Computed values

When SbAlNAs (P3m1, #156) is calculated with LDA, the theoretical energy gap is 0.00 eV. When Ge3P4 (Fd-3m, #227) is calculated with GGA-PBE, the volume is 19.8 Å^3/atom.